{"formula": "ditungsten carbide", "sg": "P-31m, no. 162", "case": "palladium interstitial defect (Pd_i)", "xc": "r²SCAN", "Bader charge on Pd [e]": -0.40, "Pd magnetic moment [Bohr magnetons]": 0, "relaxation volume [Å3]": 14.1, "shortest Pd-C interatomic distance [Å]": 2.20, "shortest Pd-W interatomic distance [Å]": 2.52}
{"formula": "clean (111) surface of palladium", "case": "surface Pd atom (bonded to 9 Pd, and to C of the adsorbate; 0.2 Å above the adsorbate-free surface's top heavy atom) beside the adsorbed product of the step AlMe3 → AlMe2* + Me*, surface coverage 0.95 nm⁻²", "xc": "r²SCAN on r²SCAN+rVV10 geometries", "remark": "the product may have lower forms", "Q_Bader of Pd (ground state) [e]": 0.07, "Bader charge of Pd with the core hole (hole charge included) [e]": 0.21}
{"formula": "tantalum nitride", "sg": "P-6m2, no. 187", "case": "brittle cleavage along a (10-10) sheet of Pd solutes occupying Ta lattice sites, WC-type, Pd areal density 2.95 nm⁻² = 1 per 4 primitive cells of the cleavage plane, neutral cell, 1.70 Å interlayer cut, one side N-terminated and the other Ta-terminated, Pd ending up on the relaxed Ta side", "xc": "r²SCAN", "remark": "r2SCAN probably overstates the clean faces' magnetism", "Bader charge on Pd [e]": -0.49, "shortest Pd-N interatomic distance [Å]": 2.122, "vertical position of Pd with respect to the outermost host atom (positive outward) [Å]": -1.40}
{"formula": "titanium disilicide", "sg": "Cmcm, no. 63", "case": "vacancy-mediated migration of palladium, substituting for Ti, with an Ti vacancy partner, cell setting a < c < b", "xc": "r²SCAN", "Bader charge on Pd at the saddle point [e]": -1.02, "transition-state palladium magnetic moment [Bohr magnetons]": 0, "relaxation volume at the saddle point [Å3]": 8.1, "shortest Pd-Si interatomic distance at the saddle point [Å]": 2.32, "shortest Pd-Ti interatomic distance at the saddle point [Å]": 2.95}